DFT results

Calculations on Ti3Si5C8 (space group R3m) with PET-MAD-S 1.6 (machine-learned potential) (remark: doubtful: the cell is unstable against strain in DFT) yield a c44 of 77.96 GPa and a Voigt-Reuss-Hill Poisson ratio ν_VRH of 0.246. Calculations on CoAg2Cu2 (space group I4/mmm, tetragonal) with MACE-MPA-0 (machine-learned potential) yield a c44 of 58.60 GPa, a Voigt-Reuss-Hill Poisson ratio ν_VRH of 0.346, a polycrystalline longitudinal elastic wave velocity vl of 4.125 km s⁻¹, a speed of sound (shear waves, polycrystal) of 2.000 km s⁻¹ and a Debye temperature ΘD from the average sound velocity of 275.9 K. With PET-OMat-S (machine-learned potential), we obtain for IrRhCo2 (space group I-4m2) a c44 of 166.0 GPa, a Voigt-Reuss-Hill Poisson ratio ν_VRH of 0.150, a polycrystalline longitudinal elastic wave velocity vl of 4.746 km s⁻¹, a speed of sound (shear waves, polycrystal) of 3.047 km s⁻¹ and a Debye temperature ΘD from the average sound velocity of 429.3 K. With EAM (force field), we obtain for Ta4Mo3 (space group R3m, rhombohedral) a c44 of 81.52 GPa, a Voigt-Reuss-Hill Poisson ratio ν_VRH of 0.325, a polycrystalline longitudinal elastic wave velocity vl of 4.860 km s⁻¹, a speed of sound (shear waves, polycrystal) of 2.476 km s⁻¹ and a Debye temperature ΘD from the average sound velocity of 322.2 K. With GGA-PBEsol, we obtain for LaRuSbO6 (space group P312, trigonal) a c44 of 57.66 GPa, a max. atomic spin moment ms of 1.230 μ_B, a Voigt-Reuss-Hill Poisson ratio ν_VRH of 0.339, a polycrystalline longitudinal elastic wave velocity vl of 5.870 km s⁻¹, a speed of sound (shear waves, polycrystal) of 2.895 km s⁻¹ and a Debye temperature ΘD from the average sound velocity of 404.1 K. With PET-OMat-S (machine-learned potential), we obtain for In4Al2N3AsP2 (space group R3, rhombohedral) a c44 of 30.13 GPa, a maximum phonon frequency at Γ (simulation cell) of 488.5 cm⁻¹, a Voigt-Reuss-Hill Poisson ratio ν_VRH of 0.351, a Vickers hardness HV from an empirical formula of 3.961 GPa, a polycrystalline longitudinal elastic wave velocity vl of 4.766 km s⁻¹ and a speed of sound (shear waves, polycrystal) of 2.283 km s⁻¹. With SevenNet-l3i5+D3(BJ) (machine-learned potential), we obtain for BaSr4Au2O8 (space group I4/mmm, tetragonal) a c44 of 19.95 GPa, a maximum phonon frequency at Γ (simulation cell) of 562.5 cm⁻¹, an enthalpy of mixing ΔH_mix from the I4/mmm end members Ba5Au2O8 and Sr5Au2O8 of -3.109 meV/atom, a Voigt-Reuss-Hill Poisson ratio ν_VRH of 0.331, a polycrystalline longitudinal elastic wave velocity vl of 4.296 km s⁻¹ and a speed of sound (shear waves, polycrystal) of 2.160 km s⁻¹. With PET-OMat-S (machine-learned potential), we obtain for BaAuGa2 (space group R-3m, rhombohedral) a c44 of 21.63 GPa, a Voigt-Reuss-Hill Poisson ratio ν_VRH of 0.346, a polycrystalline longitudinal elastic wave velocity vl of 3.065 km s⁻¹, a speed of sound (shear waves, polycrystal) of 1.487 km s⁻¹ and a Debye temperature ΘD from the average sound velocity of 167.6 K. Calculations on Y6TaO12 (space group R-3, rhombohedral) with MACE-MPA-0 (machine-learned potential) yield a c44 of 62.50 GPa and a Voigt-Reuss-Hill Poisson ratio ν_VRH of 0.303. With SevenNet-0 (machine-learned potential), we obtain for NiSnSb2 (space group P3m1, trigonal) (remark: doubtful: it relaxed to a cell whose proportions differ from the given one's by over 8%) a c44 of 2.76 GPa, a Voigt-Reuss-Hill Poisson ratio ν_VRH of 0.445, a polycrystalline longitudinal elastic wave velocity vl of 3.082 km s⁻¹, a speed of sound (shear waves, polycrystal) of 0.975 km s⁻¹ and a Debye temperature ΘD from the average sound velocity of 107.9 K. With HSE06, we obtain for RbScPo2 (space group R-3m, rhombohedral) a c44 of 17.46 GPa, a Voigt-Reuss-Hill Poisson ratio ν_VRH of 0.252, a polycrystalline longitudinal elastic wave velocity vl of 2.846 km s⁻¹, a speed of sound (shear waves, polycrystal) of 1.640 km s⁻¹ and a Debye temperature ΘD from the average sound velocity of 163.0 K. Calculations on Ba2SrFeO6 (space group I4/m, tetragonal) with r²SCAN (remark: doubtful: the cell is unstable against strain in DFT) yield a c44 of 28.36 GPa, a Voigt-Reuss-Hill Poisson ratio ν_VRH of 0.327, a polycrystalline longitudinal elastic wave velocity vl of 5.453 km s⁻¹, a speed of sound (shear waves, polycrystal) of 2.762 km s⁻¹ and a Debye temperature ΘD from the average sound velocity of 374.7 K. Calculations on MgHfNi2Bi2 (space group I-42d, tetragonal) with PET-OMat-S+D3(BJ) (machine-learned potential) yield a c44 of 53.32 GPa, a Voigt-Reuss-Hill Poisson ratio ν_VRH of 0.254, a polycrystalline longitudinal elastic wave velocity vl of 4.060 km s⁻¹, a speed of sound (shear waves, polycrystal) of 2.332 km s⁻¹ and a Debye temperature ΘD from the average sound velocity of 286.3 K. With SevenNet-0 (machine-learned potential), we obtain for TiPtNiZn (space group I-4m2, tetragonal) (remark: doubtful: it relaxed to a cell whose proportions differ from the given one's by over 8%) a c44 of 38.74 GPa and a Voigt-Reuss-Hill Poisson ratio ν_VRH of 0.428. Calculations on Y3Ir2NiAl3 (space group P-62m, hexagonal) with MACE-MPA-0 (machine-learned potential) yield a c44 of 59.13 GPa, a Voigt-Reuss-Hill Poisson ratio ν_VRH of 0.315, a polycrystalline longitudinal elastic wave velocity vl of 4.345 km s⁻¹, a speed of sound (shear waves, polycrystal) of 2.260 km s⁻¹ and a Debye temperature ΘD from the average sound velocity of 282.6 K. With PET-OMat-S (machine-learned potential), we obtain for La3IrIn3Sn2 (space group P-62m) a c44 of 45.45 GPa and a Voigt-Reuss-Hill Poisson ratio ν_VRH of 0.265. With MACE-MPA-0 (machine-learned potential), we obtain for In4BiSb3S8 (space group R-3m, rhombohedral) a c44 of 4.38 GPa, a maximum phonon frequency at Γ (simulation cell) of 301.8 cm⁻¹ and a Voigt-Reuss-Hill Poisson ratio ν_VRH of 0.386. Calculations on Zr4C2TeSe (space group P-6m2, hexagonal) with MACE-MPA-0 (machine-learned potential) yield a c44 of 96.70 GPa, a Voigt-Reuss-Hill Poisson ratio ν_VRH of 0.258, a polycrystalline longitudinal elastic wave velocity vl of 6.112 km s⁻¹, a speed of sound (shear waves, polycrystal) of 3.489 km s⁻¹ and a Debye temperature ΘD from the average sound velocity of 445.8 K. Calculations on BaAl4O7 (space group P6_3/m, hexagonal) with r²SCAN yield a c44 of 88.63 GPa, a Voigt-Reuss-Hill Poisson ratio ν_VRH of 0.263, a polycrystalline longitudinal elastic wave velocity vl of 8.276 km s⁻¹, a speed of sound (shear waves, polycrystal) of 4.696 km s⁻¹ and a Debye temperature ΘD from the average sound velocity of 687.3 K. Calculations on Pd3Ni7 (space group P-6m2) with PET-OMat-S (machine-learned potential) yield a c44 of 39.02 GPa and a Voigt-Reuss-Hill Poisson ratio ν_VRH of 0.364. Calculations on TaMo6 (space group R-3, rhombohedral) with EAM (force field) yield a c44 of 118.7 GPa, a Voigt-Reuss-Hill Poisson ratio ν_VRH of 0.304, a polycrystalline longitudinal elastic wave velocity vl of 6.030 km s⁻¹, a speed of sound (shear waves, polycrystal) of 3.202 km s⁻¹ and a Debye temperature ΘD from the average sound velocity of 423.7 K. With SevenNet-l3i5 (machine-learned potential), we obtain for Ba3LaY3O9 (space group R3, rhombohedral) a c44 of 31.14 GPa, a maximum phonon frequency at Γ (simulation cell) of 624.7 cm⁻¹, a Voigt-Reuss-Hill Poisson ratio ν_VRH of 0.316, a polycrystalline longitudinal elastic wave velocity vl of 5.307 km s⁻¹, a speed of sound (shear waves, polycrystal) of 2.754 km s⁻¹ and a Debye temperature ΘD from the average sound velocity of 348.5 K. With PET-MAD-S 1.6 (machine-learned potential), we obtain for Pb8Bi4IBr3 (space group R-3m, rhombohedral) a c44 of 15.85 GPa, a maximum phonon frequency at Γ (simulation cell) of 102.1 cm⁻¹, an enthalpy of mixing ΔH_mix from the R-3m end members Pb2BiI and Pb2BiBr of 3.812 meV/atom, a Voigt-Reuss-Hill Poisson ratio ν_VRH of 0.337, a polycrystalline longitudinal elastic wave velocity vl of 2.386 km s⁻¹ and a speed of sound (shear waves, polycrystal) of 1.184 km s⁻¹. Calculations on Ti7C3N4 (space group R-3m, rhombohedral) with PET-OMAD-S (machine-learned potential) yield a c44 of 199.2 GPa and a Voigt-Reuss-Hill Poisson ratio ν_VRH of 0.223. With PET-OMat-S (machine-learned potential), we obtain for IrCo4 (space group I4/mmm) a c44 of 155.7 GPa, a Voigt-Reuss-Hill Poisson ratio ν_VRH of 0.253, a polycrystalline longitudinal elastic wave velocity vl of 5.157 km s⁻¹, a speed of sound (shear waves, polycrystal) of 2.966 km s⁻¹ and a Debye temperature ΘD from the average sound velocity of 432.0 K. With MACE-MPA-0 (machine-learned potential), we obtain for Ti3InS6 (space group R-3, rhombohedral) a c44 of 8.68 GPa, a Voigt-Reuss-Hill Poisson ratio ν_VRH of 0.141, a polycrystalline longitudinal elastic wave velocity vl of 3.792 km s⁻¹, a speed of sound (shear waves, polycrystal) of 2.450 km s⁻¹ and a Debye temperature ΘD from the average sound velocity of 281.3 K. With PET-OMat-S (machine-learned potential), we obtain for Sc3Pt2Sn3 (space group P-62m, hexagonal) a c44 of 52.64 GPa, a Voigt-Reuss-Hill Poisson ratio ν_VRH of 0.296, a polycrystalline longitudinal elastic wave velocity vl of 4.063 km s⁻¹, a speed of sound (shear waves, polycrystal) of 2.186 km s⁻¹ and a Debye temperature ΘD from the average sound velocity of 264.1 K. Calculations on Rh2NiInC (space group P4/mmm, tetragonal) with HSE03 yield a c44 of 39.79 GPa, a Voigt-Reuss-Hill Poisson ratio ν_VRH of 0.360, a polycrystalline longitudinal elastic wave velocity vl of 5.609 km s⁻¹, a speed of sound (shear waves, polycrystal) of 2.620 km s⁻¹ and a Debye temperature ΘD from the average sound velocity of 375.7 K. With EAM (force field), we obtain for TiW8 (space group I4/mmm) a c44 of 149.6 GPa, a Voigt-Reuss-Hill Poisson ratio ν_VRH of 0.280, a polycrystalline longitudinal elastic wave velocity vl of 5.144 km s⁻¹, a speed of sound (shear waves, polycrystal) of 2.842 km s⁻¹ and a Debye temperature ΘD from the average sound velocity of 374.1 K. Calculations on YNi4ZnSn2 (space group R-3m) with SevenNet-0 (machine-learned potential) yield a c44 of 16.26 GPa, a Voigt-Reuss-Hill Poisson ratio ν_VRH of 0.411, a polycrystalline longitudinal elastic wave velocity vl of 3.797 km s⁻¹, a speed of sound (shear waves, polycrystal) of 1.477 km s⁻¹ and a Debye temperature ΘD from the average sound velocity of 197.8 K. With PET-OMat-S (machine-learned potential), we obtain for CaY2Au3 (space group P4/mmm, tetragonal) a c44 of 24.16 GPa, a Voigt-Reuss-Hill Poisson ratio ν_VRH of 0.332, a polycrystalline longitudinal elastic wave velocity vl of 3.190 km s⁻¹, a speed of sound (shear waves, polycrystal) of 1.599 km s⁻¹ and a Debye temperature ΘD from the average sound velocity of 185.5 K. With PET-MAD-S 1.6 (machine-learned potential), we obtain for LaAgF4 (space group P4/mmm, tetragonal) a c44 of 15.20 GPa, a Voigt-Reuss-Hill Poisson ratio ν_VRH of 0.349, a polycrystalline longitudinal elastic wave velocity vl of 4.291 km s⁻¹, a speed of sound (shear waves, polycrystal) of 2.068 km s⁻¹ and a Debye temperature ΘD from the average sound velocity of 275.7 K.